Computed values

[r2SCAN+rVV10] W(110) (clean surface), reaction HfCl4 → HfCl3* + Cl* at a full inhibitor layer of benzoic acid (bound by PhCOOH → C7H5O2* + ½ H2; 2.0 per nm²), less one molecule per cell,, slab cell with a surface area of 1.48 nm²: atoms-in-molecules (AIM) charge of the reacting W atom at the transition state = 0.03 e, atoms-in-molecules (AIM) charge of the reacting Hf atom at the transition state = 1.82 e, atoms-in-molecules (AIM) charge of the reacting Cl atom at the transition state = -0.66 e
[HSE06-D3(BJ)//r2SCAN+rVV10] methylated amorphous SiO2 (a model of SiOCH), with 2.8 Si-CH3 and 1.4 OH per nm², carrying the product of O-H* + Mo(NMe2)4 → O-Mo(NMe2)3* + HNMe2, reaction Mo(NMe2)3* + H2 → MoH(NMe2)2* + HNMe2, slab cell with a surface area of 1.45 nm² (remark: not checked against measurements; one patch of a glass that a learned potential made; the reference surface isn't in its lowest form; the reference surface relaxed to a lower form; the slab may have a lower form): transition-state energy referenced to the reactants at infinite separation = 1.00 eV
[transition-state theory on HSE06-D3(BJ)//r2SCAN+rVV10] OH-terminated amorphous HfO₂ (6.7 OH nm⁻²), reaction HfCl4 → HfCl3* + Cl* at a full inhibitor layer of butanoic acid (bound by nPrCOOH + OH* → C4H7O2* + H2O; 5.0 per nm²), 10 Pa gas pressure, 1.19 nm² cell (remark: not checked against measurements; from a constrained structure, not a true saddle; in the adsorbed product the ligand only bridges to the surface; one patch of a glass that a learned potential made; other bonds change too; the inhibitors move aside, over an unknown barrier; the top may be a constrained point on the way into the layer; the top of the way in, as none of the reaction's own was located; with estimated vibrations): log10 kr (reverse reaction, kr in s⁻¹) at 250 °C = -1.6
[transition-state theory on rev-vdW-DF2//r2SCAN+rVV10] bare TiN(100), reaction [C5H7O2]* + Mo(C6H6)2 → [C5H7O2]Mo(C6H6)* + C6H6 at a full inhibitor layer of acetylacetone (enol) (bound by Hacac → C5H7O2* + ½ H2; 3.4 per nm²), less one molecule per cell,, 1.78 nm² cell, gas at 10 Pa (remark: not checked against measurements; the top may be a constrained point on the way into the layer; with estimated vibrations): log10 kr (reverse reaction, kr in s⁻¹) at 250 °C = 7.4
[transition-state theory on rev-vdW-DF2//r2SCAN+rVV10] Cu(111) (clean surface), reaction [C2H2N3]* + Ru(tmm)(CO)3 → [C2H2N3]Ru(tmm)(CO)2* + CO (Ru(tmm)(CO)3 = tricarbonyl(trimethylenemethane)ruthenium) at a full inhibitor layer of 1,2,4-triazole (bound by triazole → C2H2N3* + ½ H2; 5.4 per nm²), less one molecule per cell,, 10 Pa gas pressure, 1.48 nm² cell (remark: not checked against measurements; a spectator ligand has slipped on or left its metal; an unconfirmed saddle; its electronic state is in doubt; the top may be a constrained point on the way into the layer; with estimated vibrations): log10 of the net rate per site in s⁻¹ at 150 °C, ignoring competing reactions = -13.1, log10 of the net rate per site in s⁻¹ at 250 °C, ignoring competing reactions = -10.8, log10 of the net rate per site in s⁻¹ at 350 °C, ignoring competing reactions = -9.2
[transition-state theory on optB88-vdW//r2SCAN+rVV10] Ru(0001) (clean surface), reaction [C4H9S]* + AlH3(NMe3) → H* + [C4H9S]AlH2(NMe3) (AlH3(NMe3) = trihydrido(trimethylamine)aluminium) at a full inhibitor layer of butanethiol (bound by BuSH → C4H9S* + ½ H2; 5.7 per nm²), 10 Pa gas pressure, 1.57 nm² cell (remark: not checked against measurements; from a constrained structure, not a true saddle; other bonds change too; the top may be a constrained point on the way into the layer; with estimated vibrations): log10 k_fwd (k_fwd in s⁻¹, adsorbed reactant) at 250 °C = -11.6